tetragonal Ru₃IrNi₂Al₆ (P4mm, tetragonal), neutral aluminum on the nickel site (AlNi) (site 2 of 2), 24-atom simulation cell | PBEsol | DOS near E_F (about ±0.4 eV): 0.355 states/eV per atom
MnFe (P4/mmm) | LDA (remark: doubtful) | ΔH_f: 0.0 eV per atom
rhombohedral Ca₃Si₅Ge (R3, rhombohedral) | PBEsol (remark: doubtful: it includes the strain energy of another functional's geometry) | ΔE_mix vs. P3̄m1 CaGe₂ and P3̄m1 CaSi₂: 4.780 meV atom⁻¹
fcc Ni, (111) surface plane, 8.0 Å thin film | MACE-MPA-0 (machine-learned potential) | surface energy: 2.6 J/m²; vs lab value: Ni (Fm-3m): mean surface energy 2.28 J/m² (crystal-vapor)
monoclinic Cd₆S₃Se₂Te (Cm, monoclinic) | LAK | calculated largest spacing between adjacent energy levels near the Fermi level: 1.154 eV | calculated HOMO-LUMO energy gap ΔE_HL: 1.154 eV
β-GaS, freestanding sheet, thickness 1 layer | PBE+D3(BJ) | electron affinity: 3.8 eV
α-PtO₂ (P3̄m1, trigonal), freestanding sheet, 2 ML | r2SCAN+D3(BJ) | calculated smallest direct gap: 2.377 eV
orthorhombic CaAg (Cmcm, orthorhombic), neutral calcium monovacancy (VCa), 24-atom cell, Ca-rich growth conditions | r2SCAN | defect formation enthalpy ΔH_f: 2.0 eV
L10 PdPt, (110) surface plane, 5.8 Å thin film | rev-vdW-DF2 | DOS near E_F (about ±0.2 eV): 1.946 states/eV per atom
akimotoite (MgSiO₃), (101̄1) surface plane, 3.9 Å thin film | PBE+D3(BJ) (remark: doubtful: it includes the strain energy of another functional's geometry) | surface energy: 1.9 J/m²
stishovite (SiO₂) (P4₂/mnm, tetragonal), (100) surface plane, 12.7 Å thin film | PBE | mean nearest-neighbor separation: 1.755 Å | film thickness measured between the outermost atomic centers: 12.39 Å | shortest interatomic distance: 1.700 Å
trigonal Sn₂Ge₅Si (P3m1, trigonal), neutral germanium on the silicon site (GeSi), 32-atom simulation cell | PBEsol | average nearest-neighbor outward relaxation at the defect site: 0.031 Å | maximum host-atom displacement Δr_max: 0.040 Å
triclinic Hf₄S₄TeSe₃ (P1, triclinic) | PBE+D3(BJ) (remark: doubtful: it relaxed to a cell whose proportions differ from the given one's by over 8%) | mean atomic volume: 24 Å³ per atom
Sr2PbO4-type Cd₂SnO₄, (010) surface plane, 10.0 Å thin film | PBE | ionisation energy: 5.9 eV
GeSb₂Te₄, tin substitutional on antimony (SnSb) (site 1 of 2) in a sheet, 1-in-8 replacement | r2SCAN (remark: doubtful) | E_vac − E_F: 4.9 eV
orthorhombic SnGeO₄ (Pnc2, orthorhombic), neutral oxygen monovacancy (VO) (next to 2 Ge and 1 Sn), 24-atom simulation cell | PBEsol | average nearest-neighbor outward relaxation at the defect site: -0.038 Å | maximum host-atom displacement Δr_max: 0.257 Å